DFT results

second transition state in the aqueous cleavage of the Ga-O bond of Ga(OH)2(H2O)-OGa(OH)2(H2O) (a cluster model of Ga2O3) by NH2OH (by its O), 3 further explicit waters, etchant at 1 mol/L, a path on which the metal first binds the new group; at this point: Ga-O breaks by B3LYP-D4/C-PCM -> interatomic distance r(Ga-O) for the bond to the departing group 2.754 Å, abs(ν_imag) 102 cm⁻¹